Computed values

At the hybrid DFT (HSE06) level, the (110) surface of MgTiAuAg (F-43m) (9.1 Å film) (remark: doubtful: it includes the strain energy of another functional's geometry) shows a surface energy σ of 1.31 J/m^2.
At the DFT (r2SCAN) level, a La-on-Sr substitution in SrNi2Si2N (I4/mmm, #139) (on 1 of 5 sublattice sites) shows an a-axis length of 3.829 Å, a lattice parameter c of 11.82 Å, an average bond length at the dopant site (4 nearest neighbors) of 2.673 Å and a change in average atomic volume of 0.049 %.
At the PET-MAD-S 1.6 (machine-learned potential) level, Pd6CuAs (I4/mmm, #139) shows a C44 of 71.86 GPa, a VRH Poisson's ratio of 0.373, a vL (polycrystal) of 4.431 km s⁻¹, a polycrystalline transverse sound velocity of 1.992 km s⁻¹ and a Debye characteristic temperature from elastic data of 274.9 K.
According to r²SCAN+SOC, the (10-10) facet of Mg2RhSi (P63/mmc, #194) (7.2 Å thick layer) has an electronic density of states near the Fermi level (within about 0.2 eV) of 0.476 states/eV per atom.
According to N12, the (101) facet of ordered Mg2In2.5Ga0.5 (P4/mmm, #123) (12.8 Å thick layer) (remark: doubtful: the cells may differ in a second way, such as a distortion that only some of them made, so their differences needn't come from the stated change) has an electronic density of states near the Fermi level (within about 0.2 eV) of 0.473 states/eV per atom.
At the DFT-LDA level, the neutral Al vacancy (site 1 of 4) in In2Al4N3P3 (P1, #1) (24-atom supercell, referenced to the pure elements) (remark: doubtful: it includes the strain energy of another functional's geometry) shows an E_form of 1.33 eV.
At the DFT-LDA level, Zr2Nb9 (C2/m, #12) shows an electronic density of states near the Fermi level (within about 0.4 eV) of 1.382 states/eV per atom.
According to BLYP, the neutral Ta vacancy in Ta2W3C5 (Amm2, #38) (30-atom supercell, referenced to the pure elements) (remark: doubtful: it includes the strain energy of another functional's geometry) has an E_form of 4.18 eV.